amorphous InGaZnO_x (In/Ga/Zn molar ratio 1/3/2), hydroxyl's O at interstitial H (charge +1) by DFT-r2SCAN (remark: such values missed their lab check; a learned potential made the glass) -> ¹⁷O NMR quadrupolar coupling magnitude abs(C_Q), averaged over 21 sites 5.68 MHz, ¹⁷O C_Q magnitude (min of 21 sites) 2.77 MHz, largest absolute ¹⁷O quadrupole coupling constant C_Q among 21 sites 7.21 MHz, 1σ variation over 21 sites in the unsigned ¹⁷O NMR quadrupolar coupling C_Q 1.21 MHz, mean absolute ¹⁷O NQCC (C_Q) for the 4 sites with a first coordination shell of 1 In and 1 Ga 6.08 MHz, size of the quadrupole coupling C_Q of ¹⁷O (mean over the 3 sites where it's bonded to 1 In, 1 Ga and 1 Zn) 5.78 MHz
amorphous InGaZnO4, hydroxyl's O at interstitial H (charge -1; with two electrons trapped on metals) by HSE06 on r2SCAN geometries (remark: such values missed their lab check; a learned potential made the glass; some sites may ionize in a larger cell; some sites aren't minima in HSE06; most sites include a lasting rearrangement of the glass; most sites are probably less stable than at charge +1) -> mean absolute ¹⁷O NQCC (C_Q) for the 14 sites with a first coordination shell of 1 In and 2 Zn 5.63 MHz
amorphous In-Ga-O with In:Ga = 2:1, O atom (of those within 4 Å) whose 1s level changes most at an O vacancy (charge 0) by HSE06 on r2SCAN geometries (remark: such values missed their lab check; a learned potential made the glass; some sites may ionize in a larger cell; some sites include a lasting rearrangement of the glass) -> ¹⁷O NMR quadrupolar coupling magnitude abs(C_Q), averaged over 6 sites 4.40 MHz, ¹⁷O C_Q magnitude (min of 6 sites) 2.30 MHz, largest absolute ¹⁷O quadrupole coupling constant C_Q among 6 sites 5.64 MHz, 1σ variation over 6 sites in the unsigned ¹⁷O NMR quadrupolar coupling C_Q 1.22 MHz
amorphous InGaZnO_x (In/Ga/Zn molar ratio 1/4/1), hydroxyl's O at interstitial H (charge -1; with two electrons trapped on metals) by LAK on r2SCAN geometries (remark: such values missed their lab check; a learned potential made the glass; some sites may ionize in a larger cell; some sites include a lasting rearrangement of the glass; most sites are probably less stable than at charge +1) -> ¹⁷O NMR quadrupolar coupling magnitude abs(C_Q), averaged over 8 sites 6.01 MHz, ¹⁷O C_Q magnitude (min of 8 sites) 4.74 MHz, largest absolute ¹⁷O quadrupole coupling constant C_Q among 8 sites 7.50 MHz, 1σ variation over 8 sites in the unsigned ¹⁷O NMR quadrupolar coupling C_Q 1.03 MHz
amorphous InGaZnO_x (In/Ga/Zn molar ratio 3/2/1), O atom (of those within 4 Å) whose 1s level changes most at an O vacancy holding one H (charge +1) by LAK on r2SCAN geometries (remark: such values missed their lab check; a learned potential made the glass; some sites include a lasting rearrangement of the glass) -> ¹⁷O NMR quadrupolar coupling magnitude abs(C_Q), averaged over 6 sites 3.72 MHz, ¹⁷O C_Q magnitude (min of 6 sites) 0.92 MHz, largest absolute ¹⁷O quadrupole coupling constant C_Q among 6 sites 5.41 MHz, 1σ variation over 6 sites in the unsigned ¹⁷O NMR quadrupolar coupling C_Q 1.99 MHz
amorphous InGaZnO_x (In/Ga/Zn molar ratio 1/1/2), O atom (of those within 4 Å) whose 1s level changes most at an O vacancy holding one H (charge -1; with two electrons trapped on metals) by DFT-r2SCAN (remark: such values missed their lab check; a learned potential made the glass; most sites may ionize in a larger cell; most sites include a lasting rearrangement of the glass; most sites are probably less stable than at charge +1) -> ¹⁷O NMR quadrupolar coupling magnitude abs(C_Q), averaged over 13 sites 3.65 MHz, ¹⁷O C_Q magnitude (min of 13 sites) 1.94 MHz, largest absolute ¹⁷O quadrupole coupling constant C_Q among 13 sites 5.41 MHz, 1σ variation over 13 sites in the unsigned ¹⁷O NMR quadrupolar coupling C_Q 1.18 MHz
amorphous In-Zn oxide (In:Zn = 5:1), hydroxyl's O at interstitial H (charge +1) by DFT-r2SCAN (remark: such values missed their lab check; a learned potential made the glass) -> ¹⁷O NMR quadrupolar coupling magnitude abs(C_Q), averaged over 8 sites 4.86 MHz, ¹⁷O C_Q magnitude (min of 8 sites) 4.19 MHz, largest absolute ¹⁷O quadrupole coupling constant C_Q among 8 sites 6.56 MHz, 1σ variation over 8 sites in the unsigned ¹⁷O NMR quadrupolar coupling C_Q 0.86 MHz
amorphous Ga-Zn-O with Ga:Zn = 5:1, O atom (of those within 4 Å) whose 1s level changes most at an O vacancy (charge +2) by LAK on r2SCAN geometries (remark: such values missed their lab check; a learned potential made the glass; some sites include a lasting rearrangement of the glass) -> ¹⁷O NMR quadrupolar coupling magnitude abs(C_Q), averaged over 7 sites 4.65 MHz, ¹⁷O C_Q magnitude (min of 7 sites) 3.23 MHz, largest absolute ¹⁷O quadrupole coupling constant C_Q among 7 sites 6.00 MHz, 1σ variation over 7 sites in the unsigned ¹⁷O NMR quadrupolar coupling C_Q 1.10 MHz
amorphous In-Zn oxide (In:Zn = 1:2), hydroxyl's O at interstitial H (charge +1) by DFT-r2SCAN (remark: such values missed their lab check; a learned potential made the glass; some sites aren't minima in HSE06; some sites include a lasting rearrangement of the glass) -> ¹⁷O NMR quadrupolar coupling magnitude abs(C_Q), averaged over 8 sites 5.00 MHz, ¹⁷O C_Q magnitude (min of 8 sites) 2.92 MHz, largest absolute ¹⁷O quadrupole coupling constant C_Q among 8 sites 6.76 MHz, 1σ variation over 8 sites in the unsigned ¹⁷O NMR quadrupolar coupling C_Q 1.45 MHz
amorphous InGaZnO_x (In/Ga/Zn molar ratio 2/2/1), hydroxyl's O at interstitial H (charge +1) by DFT-r2SCAN (remark: such values missed their lab check; a learned potential made the glass; some sites include a lasting rearrangement of the glass) -> ¹⁷O NMR quadrupolar coupling magnitude abs(C_Q), averaged over 32 sites 5.56 MHz, ¹⁷O C_Q magnitude (min of 32 sites) 2.76 MHz, largest absolute ¹⁷O quadrupole coupling constant C_Q among 32 sites 7.32 MHz, 1σ variation over 32 sites in the unsigned ¹⁷O NMR quadrupolar coupling C_Q 0.93 MHz, size of the quadrupole coupling C_Q of ¹⁷O (mean over the 3 sites where it's bonded to 2 Ga) 5.76 MHz, mean absolute ¹⁷O NQCC (C_Q) for the 3 sites with a first coordination shell of 1 Ga and 1 Zn 6.36 MHz
amorphous In-Ga oxide (In:Ga = 3:1), O atom (of those within 4 Å) whose 1s level changes most at interstitial H (charge -1) by HSE06 on r2SCAN geometries (remark: such values missed their lab check; a learned potential made the glass; some sites aren't minima in HSE06; some sites include a lasting rearrangement of the glass; most sites probably have a lower form) -> ¹⁷O NMR quadrupolar coupling magnitude abs(C_Q), averaged over 16 sites 4.50 MHz, ¹⁷O C_Q magnitude (min of 16 sites) 2.37 MHz, largest absolute ¹⁷O quadrupole coupling constant C_Q among 16 sites 6.54 MHz, 1σ variation over 16 sites in the unsigned ¹⁷O NMR quadrupolar coupling C_Q 1.40 MHz, mean absolute ¹⁷O NQCC (C_Q) for the 5 sites with a first coordination shell of 2 In and 1 Ga 5.32 MHz, size of the quadrupole coupling C_Q of ¹⁷O (mean over the 3 sites where it's bonded to 3 In) 5.28 MHz
amorphous Ga-Zn-O with Ga:Zn = 2:1, O atom (of those within 4 Å) whose 1s level changes most at an O vacancy holding one H (charge -1; with two electrons trapped on metals) by DFT-r2SCAN (remark: such values missed their lab check; a learned potential made the glass; some sites include a lasting rearrangement of the glass; most sites are probably less stable than at charge +1) -> ¹⁷O NMR quadrupolar coupling magnitude abs(C_Q), averaged over 6 sites 5.39 MHz, ¹⁷O C_Q magnitude (min of 6 sites) 4.63 MHz, largest absolute ¹⁷O quadrupole coupling constant C_Q among 6 sites 6.11 MHz, 1σ variation over 6 sites in the unsigned ¹⁷O NMR quadrupolar coupling C_Q 0.64 MHz